Calculated properties

1. the reaction Si3H8* → SiH3SiH2* + SiH3* on Ru/Si-terminated CsCl-type RuSi(110) precovered with 7.2 Cl per nm², 0.97 nm² cell: RPBE//rev-vdW-DF2 (remark: the surface itself rearranges; an adsorbate has partly split; the layer rearranges into a higher form than its reference, and a lower one may exist; only an estimate, as no saddle converged) reverse reaction barrier with respect to separately adsorbed products 0.47 eV
2. α-cristobalite SiO2(101) with 4.9 single silanols per nm², band of the antisymmetric Si-Cl stretch of Cl bonded to Si (3 modes per cell) at the reacting site after the step O-SiMe3* + Si2Cl6 → O-Si(SiCl3)Cl2* + SiMe3Cl (earlier: SiMe3(NMe2) binds at O-H and loses NMe2 as HNMe2; SiCl3 = trichlorosilyl), 1.6 nm² cell: rev-vdW-DF2 (remark: not checked against measurements; the product may have lower forms) integrated IR absorption intensity per cell, polarised along the surface normal 79 km/mol
3. SnS2 under HfSSe (S-Hf-Se from the bottom), AbC AcB-stacked bilayer, stacking listed bottom to top, anions in uppercase, layers strained to a common in-plane lattice constant: optB86b-vdW (remark: not checked against measurements) calculated energy band gap 0.47 eV
4. polar orthorhombic HfO2 [Pca21, no. 29], C_O–Ta_Hf complex, charge 0, spin 1/2, on the O site with 3 Hf at a mean 2.10 Å, about C1 symmetry, nucleus: O with 2 Hf at 2.05 to 2.16 Å and 1 Ta at 2.11 Å, 2.69 Å from the atom with the most spin: HSE06 (remark: this charge is never the stable one; the electron may be partly the host's own) ¹⁷O A_iso -9.53 MHz, ¹⁷O anisotropic HFCC A_aniso (A∥ = A_iso + 2A_aniso) -6.37 MHz, e²qQ/h for ¹⁷O 2.34 MHz, quadrupole asymmetry parameter 0.69, net spin within the atom's Voronoi cell 0.038 electrons, spin-up minus spin-down s occupation in the atom's PAW sphere 0.001 electrons
5. Cu_Si substitutional defect at the (101) twin boundary of MnP-type NiSi, solute coverage 0.99 atoms/nm²: r2SCAN (remark: a lower structure may exist) smallest distance between an copper atom and any nickel atom 2.47 Å, smallest distance between an copper atom and any silicon atom 2.51 Å, net atomic charge of the Cu solute from Bader analysis 0.05 e, dilation normal to the GB plane relative to the clean GB -0.01 Å
6. adsorbate-free Si0.5Ge0.5(100) with p(2×2) dimer buckling, one impact of a neutral 35 eV Ar atom, at normal incidence, lateral offsets 0.80 Å from Ge at the top and 1.81 Å from Ge 1.5 Å down from the top, surface at 0 K: r²SCAN+rVV10 on r²SCAN geometries (remark: not checked against measurements; not converged with the k-mesh; one trajectory, not a mean) reaction energy for initial slab + free projectile → relaxed slab + outgoing species at rest 3.61 eV
7. CH3CH2CH2CH* → CH3CH2CH2C* + H* on the Al-terminated Ni2Al3(10-11) surface: harmonic transition-state theory on RPBE//rev-vdW-DF2 log10 of the forward rate coefficient in s⁻¹ at 200 °C -1.8, log10 of the forward rate coefficient in s⁻¹ at 300 °C 0.8, log10 of the forward rate coefficient in s⁻¹ at 400 °C 2.6, log10 of the reverse rate constant in s⁻¹ at 300 °C, per site at unit coverages -2.7
8. monoclinic Ga2O3, Fe_Ga–Si_Ga complex, charge +1, spin 5/2, on the Ga site with 4 O at a mean 1.84 Å and the Ga site with 6 O at a mean 2.00 Å, about Cs symmetry, nucleus: O with 1 Si at 1.65 Å and 1 Fe at 2.10 Å, 2.1 Å from the atom with the most spin: HSE06 ¹⁷O principal hyperfine coupling constant (smallest in magnitude) -7.17 MHz, oxygen-17 hyperfine interaction tensor eigenvalue with the middle absolute value -7.48 MHz, ¹⁷O HFC principal value A_ii (greatest in magnitude) -14.6 MHz, A_iso^core(¹⁷O) 1.63 MHz
9. amorphous InGaZnO4, O atom (bonded to 2 In and 2 Zn; 3.85 Å from the defect) at an O vacancy holding one H (charge -1; as H on metal; the missing O was bonded to 1 In, 1 Ga and 1 Zn; nearest metals Zn at 1.7 Å, In at 1.9 Å, Ga at 2.3 Å, Ga at 2.6 Å and Ga at 3.1 Å): HSE06 on r²SCAN geometries (remark: such values missed their lab check; a learned potential made the glass; it may ionize in a larger cell; metals trap two of the electrons, and in HSE06 such forms are almost never as stable as charge +1) NQCC C_Q for ¹⁷O -1.77 MHz
10. CO2(ads) → CO(ads) + O(ads) on tetragonal MoSi2(112) (Si termination, O precoverage 12.1 nm⁻²), surface cell area 1.24 nm²: optB88-vdW//rev-vdW-DF2 (remark: the same calculation in rev-vdW-DF2 missed its lab check on clean surfaces' barriers; the surface itself rearranges; the layer rearranges into a higher form than its reference, and a lower one may exist; the layer has a lower arrangement that the search missed; the barrier may be too high, as the path starts above the reactants' lowest state; may include a further rebuilding of the surface) barrier height from the adsorbed reactant to the transition state 0.71 eV
11. HfZrO4 [Pc], C on O's site next to C on O's site, polar orthorhombic phase, Hf and Zr in alternate (001) planes, charge -1, spin 1/2, on the O site with 2 Hf and 2 Zr at a mean 2.19 Å and the O site with 2 Hf and 2 Zr at a mean 2.19 Å, about C1 symmetry, nucleus: O with 2 Hf at 2.06 to 2.13 Å and 1 Zr at 2.16 Å, 4.56 Å from the atom with the most spin: PBEsol on HSE06 geometries (remark: this charge is never the stable one) ¹⁷O A_iso -6.09 MHz, ¹⁷O anisotropic HFCC A_aniso (A∥ = A_iso + 2A_aniso) -1.27 MHz, e²qQ/h for ¹⁷O 1.54 MHz, net spin within the atom's Voronoi cell 0.009 electrons
12. indium gallium oxide (amorphous, 2 In per 1 Ga), O atom (bonded to 1 In and 2 Ga; 3.21 Å from the defect) at interstitial H (charge -1; as a hydroxyl; nearest metals In at 2.6 Å, In at 2.6 Å, In at 2.8 Å, In at 2.9 Å and In at 3.3 Å): LAK on r²SCAN geometries (remark: such values missed their lab check; a learned potential made the glass; metals trap two of the electrons, and in HSE06 such forms are almost never as stable as charge +1) NQCC C_Q for ¹⁷O 4.51 MHz
13. isolated Mg adatom on the bare NiAl(110) surface: transition-state theory on r²SCAN+rVV10 (remark: this method missed its lab check on barriers) site-to-site jump frequency per path along the easiest direction at 25 °C 7.7e+07 s⁻¹, site-to-site jump frequency per path along the easiest direction at 100 °C 8.4e+08 s⁻¹, site-to-site jump frequency per path along the easiest direction at 250 °C 1.3e+10 s⁻¹, site-to-site jump frequency per path along the easiest direction at 400 °C 5.8e+10 s⁻¹
14. gallium zinc oxide (amorphous, 5 Ga per 1 Zn), Ga atom (bonded to 5 O; 3.99 Å from the defect) at interstitial H (charge -1; as H on metal; nearest metals Ga at 1.7 Å, Zn at 1.7 Å, Ga at 3.0 Å, Ga at 3.1 Å and Ga at 3.2 Å): r2SCAN (remark: such values missed their lab check; a learned potential made the glass; usually not the lowest form at this charge; includes a lasting rearrangement of the glass) C_Q(⁷¹Ga) 14.8 MHz, η (EFG) 0.29
15. amorphous In-Ga-Zn-O (In:Ga:Zn = 5:1:3), O atom (bonded to 4 In; 2.78 Å from the defect) (the higher in coupling of 2 such) at an O vacancy (charge 0; the missing O was bonded to 4 In; nearest metals In at 1.8 Å, In at 1.9 Å, In at 1.9 Å, In at 3.6 Å and In at 3.7 Å): r2SCAN (remark: such values missed their lab check; a learned potential made the glass) NQCC C_Q for ¹⁷O 2.30 MHz, η (EFG) 0.40
16. inward transport of oxygen atoms at the (10-11)-oriented ruthenium surface, O coverage 10.6 nm⁻² (7 per cell), least strongly bound atom, lowest-energy adsorption site → lowest-energy subsurface site (depth ≤ 2.15 Å), others stay on the surface: BEEF-vdW + harmonic transition-state theory on rescaled rev-vdW-DF2 geometries and vibrations (remark: not checked against measurements) log₁₀[k(200 °C)/s⁻¹] -12.9, log₁₀[k(300 °C)/s⁻¹] -8.5, log₁₀[k(400 °C)/s⁻¹] -5.3
17. clean RuO2(110) with adsorbed O3, intact molecule, surface coverage 0.85 nm^-2: r²SCAN+rVV10 (remark: the slab's magnetism is unchecked; the slab's magnetism is probably much exaggerated; at best metastable, as a reacted form is lower in r2SCAN+rVV10) closest bonding distance of adsorbate O to surface Ru 1.94 Å, largest change in oxygen-oxygen bond length on adsorption 0.140 Å
18. bare β-Si3N4 (0001) surface, C atom (in C12H9Co2O6; bonded to O and Co; C-O 1.14 Å, C-Co 1.77 Å; one of 3 alike) of reacted dicobalt hexacarbonyl tert-butylacetylene (split into C12H9Co2O6 (on N and Si) and H (on N)), adsorption density 0.67 nm⁻²: HSE06 ΔSCF on r²SCAN+rVV10 geometries (remark: its lab check passed, but had no case like this; the surface is metastable, as it has a lower form; other products may be lower; less sure, as electrons probably drifted into a level that the hole pulls down) C 1s binding energy (referenced to the vacuum level of the adsorbate-free surface, calibrated to one measured line) 292.55 eV
19. the reaction AlCl3* → AlCl2* + Cl* on Al-terminated RuAl(100) precovered with 14.9 Al per nm², 1.07 nm² cell: r²SCAN+rVV10//rev-vdW-DF2 (remark: the same calculation in rev-vdW-DF2 missed its lab check on clean surfaces' barriers; the layer is metastable) barrier height from the adsorbed reactant to the transition state 0.45 eV, transition-state energy referenced to the vapor-phase reactant -1.28 eV
20. surface reaction CH3NN_ads → CH2NN_ads + H_ads on single-crystal Pt(111): optB88-vdW//rev-vdW-DF2 (remark: the same calculation in rev-vdW-DF2 missed its lab check) barrier height from the adsorbed reactant to the transition state 1.18 eV
21. Si, C_Si–In_Si complex, charge 0, spin 1/2, about Cs symmetry, nucleus: Si with 3 Si at 2.32 to 2.34 Å and 1 In at 2.61 Å, with the most spin, mean of 2 alike: HSE06 (remark: the cell is far too small for this state; the isotropic part lacks core polarization) ²⁹Si principal hyperfine coupling constant (smallest in magnitude) -3.51 MHz, ²⁹Si principal hyperfine coupling constant (intermediate in magnitude) -4.29 MHz, largest-magnitude principal value of the ²⁹Si hyperfine tensor -41.4 MHz
22. As dangling bond (backed by two Ga and one In) with S in place of the As near the interface of Al2O3 on In0.5Ga0.5As(110), 0.6 Å inside In0.5Ga0.5As from interface 1, the top In0.5Ga0.5As (110) surface capped by Al2O3: HSE06 (remark: one site in one model; shallow levels aren't counted) equilibrium defect charge state across the full band gap of In0.5Ga0.5As 0.00 e
23. indium zinc oxide (amorphous, 1 In per 5 Zn), In atom (bonded to 5 O; 2.70 Å from the defect) at interstitial H (charge -1; as a hydroxyl; nearest metals Zn at 2.5 Å, Zn at 2.6 Å, Zn at 2.6 Å, Zn at 2.7 Å and In at 2.7 Å): HSE06 on r²SCAN geometries (remark: such values missed their lab check, which had only other elements; a learned potential made the glass; it may ionize in a larger cell; metals trap two of the electrons, and in HSE06 such forms are almost never as stable as charge +1; includes a lasting rearrangement of the glass; the sign means little, as η is near 1) ¹¹⁵In C_Q 325 MHz
24. reaction Hf(MeCp)2(NH2)* → Hf(MeCp)2(NH)* + H* on Hf/N-terminated HfN(100): rev-vdW-DF2 (remark: this method missed its lab check) barrier height from the adsorbed reactant to the transition state 1.29 eV